Within PBE0-D3(BJ)//ωB97X-D3(BJ), the dissociative (e,2e) ionization of gas-phase Ag(OH) to Ag⁺ and neutral OH (remark: not checked against measurements) is found to have a thermochemical threshold energy at 0 K of 9.82 eV.
the gas-phase ion-pair formation e⁻ + IrMe(CO)4 → Ir(CO)4⁺ + CH3⁻ + e⁻ was studied in PBE0-D3(BJ)//ωB97X-D3(BJ) (remark: not checked against measurements), where its thermochemical threshold energy at 0 K equals 9.27 eV.
the gas-phase ion-pair dissociation e⁻ + AuCl3 → AuCl2⁺ + Cl⁻ + e⁻ was studied in B2GP-PLYP-D3(BJ)//ωB97X-D3(BJ) (remark: not checked against measurements; a ground state's spin is unsure), where its thermochemical threshold energy at 0 K equals 8.69 eV.
Within PBE0-D3(BJ)//ωB97X-D3(BJ), the gas-phase dissociative ionization e⁻ + NbOF3 → NbF3⁺ + O + 2 e⁻ (remark: not checked against measurements) is found to have a thermochemical threshold energy at 0 K of 15.89 eV.
the gas-phase dissociative ionization e⁻ + Sc(vinyl)Cl2 → ScCl2 + C2H3⁺ + 2 e⁻ was studied in r2SCAN-D4//ωB97X-D3(BJ) (remark: not checked against measurements), where its thermochemical threshold energy at 0 K equals 12.21 eV.
the dissociative attachment process e + CdI2 → I⁻ + CdI in the gas phase was studied in r2SCAN-D4//ωB97X-D3(BJ) (remark: not checked against measurements), where its thermochemical threshold energy at 0 K equals -0.17 eV.
Within B2GP-PLYP-D3(BJ)//ωB97X-D3(BJ), the NH2⁺ + SiF + 2e⁻ fragmentation channel of gas-phase SiF(NH2) under electron impact (remark: not checked against measurements) is found to have a thermochemical threshold energy at 0 K of 15.66 eV.
Within ωB97M-V//ωB97X-D3(BJ), the gas-phase dissociative ionization e⁻ + AlH(SiH3) → Al(SiH3) + H⁺ + 2 e⁻ (remark: not checked against measurements) is found to have a thermochemical threshold energy at 0 K of 15.49 eV.
Within ωB97M-V//ωB97X-D3(BJ), dissociative electron ionisation of an isolated IrO2Br molecule giving neutral IrO2, Br⁺ and 2 outgoing electrons (remark: not checked against measurements) is found to have a thermochemical threshold energy at 0 K of 14.50 eV.
the gas-phase dissociative ionization e⁻ + Hf(NMe2)2(OH)2 → Hf(NMe2)2(OH)⁺ + OH + 2 e⁻ was studied in B2GP-PLYP-D3(BJ)//ωB97X-D3(BJ) (remark: not checked against measurements), where its thermochemical threshold energy at 0 K equals 11.26 eV.
the gas-phase dissociative electron attachment e⁻ + Ru(Me-amd)(CO) → Ru(CO) + Me-amd⁻ (Me-amd: N,N'-dimethylacetamidinato) was studied in r2SCAN-D4//ωB97X-D3(BJ) (remark: not checked against measurements), where its thermochemical threshold energy at 0 K equals 1.79 eV.
Within PBE0-D3(BJ)//ωB97X-D3(BJ), the reaction AlH2(OSiH3)(g) + e⁻ → AlH2⁻(g) + SiH3O(g) (remark: not checked against measurements) is found to have a thermochemical threshold energy at 0 K of 4.54 eV.
the gas-phase dissociative electron attachment e⁻ + ReF2 → ReF⁻ + F was studied in r2SCAN-D4//ωB97X-D3(BJ) (remark: not checked against measurements), where its thermochemical threshold energy at 0 K equals 4.45 eV.
Within r2SCAN-D4//ωB97X-D3(BJ), the dissociative (e,2e) ionization of gas-phase P(OH) to P⁺ and neutral OH (remark: not checked against measurements) is found to have a thermochemical threshold energy at 0 K of 14.38 eV.
Within PBE0-D3(BJ)//ωB97X-D3(BJ), the gas-phase dissociative ionization e⁻ + HfCl3(OMe) → HfCl3 + OCH3⁺ (rearranged) + 2 e⁻ (remark: not checked against measurements) is found to have a thermochemical threshold energy at 0 K of 12.54 eV.
Within B2GP-PLYP-D3(BJ)//ωB97X-D3(BJ), dissociative electron ionisation of an isolated InCl(NH2)2 molecule giving neutral In(NH2)2, Cl⁺ and 2 outgoing electrons (remark: not checked against measurements) is found to have a thermochemical threshold energy at 0 K of 16.89 eV.
the gas-phase ion-pair formation e⁻ + AlH(SH) → Al(SH)⁺ + H⁻ + e⁻ was studied in PBE0-D3(BJ)//ωB97X-D3(BJ) (remark: not checked against measurements), where its thermochemical threshold energy at 0 K equals 9.68 eV.
Within r2SCAN-D4//ωB97X-D3(BJ), the gas-phase ion-pair formation e⁻ + Sn(NHMe)4 → Sn(NHMe)3⁻ + NHMe⁺ (rearranged) + e⁻ (remark: not checked against measurements) is found to have a thermochemical threshold energy at 0 K of 6.65 eV.
Within ωB97M-V//ωB97X-D3(BJ), dissociative electron ionisation of an isolated CoOCl molecule giving neutral CoO, Cl⁺ and 2 outgoing electrons (remark: not checked against measurements) is found to have a thermochemical threshold energy at 0 K of 16.94 eV.
the gas-phase dissociative electron attachment e⁻ + 4-NCC6H4NH2 → C6H6N⁻ (SMILES Nc1cc[c]cc1) + CN (parent molecule: 4-aminobenzonitrile) was studied in PBE0-D3(BJ)//ωB97X-D3(BJ) (remark: not checked against measurements), where its thermochemical threshold energy at 0 K equals 5.27 eV.
the gas-phase ion-pair formation e⁻ + SnMe2(tBu) → SnMe(tBu)⁺ + CH3⁻ + e⁻ was studied in ωB97M-V//ωB97X-D3(BJ) (remark: not checked against measurements), where its thermochemical threshold energy at 0 K equals 8.84 eV.
Within CCSD(T)//ωB97X-D3(BJ), the gas-phase dissociative ionization e⁻ + Si2H3 → SiH2Si⁺ + H + 2 e⁻ (parent molecule: disilenyl radical) (remark: not checked against measurements) is found to have a thermochemical threshold energy at 0 K of 10.58 eV.
Within PBE0-D3(BJ)//ωB97X-D3(BJ), the gas-phase electron-impact dissociative ionization e + MoClBr2 → MoClBr⁺ + Br + 2e (remark: not checked against measurements) is found to have a thermochemical threshold energy at 0 K of 11.86 eV.
the gas-phase dissociative ionization e⁻ + Mo(PhEt)(CO)2 → Mo(PhEt)(CO) + CO⁺ + 2 e⁻ (PhEt: ethylbenzene) was studied in B2GP-PLYP-D3(BJ)//ωB97X-D3(BJ) (remark: not checked against measurements), where its thermochemical threshold energy at 0 K equals 16.22 eV.